DFT results

Within ωB97M-V//ωB97X-D3(BJ), gaseous PtMe (name: methylplatinum) is found to have a Pt 6s share of the extra electron's orbital in the relaxed anion of 61 %, a Pt 5d share of the extra electron's orbital in the relaxed anion of 33 %, a C 2p share of the extra electron's orbital in the relaxed anion of 5 % and a root-mean-square radius of the extra electron's orbital in the relaxed anion of 1.8 Å.